Calculated properties

formula  symmetry  functional  calculated band gap [eV]
monoclinic plutonium tribromide (PuBr₃)  C2/m  HSE06  2.84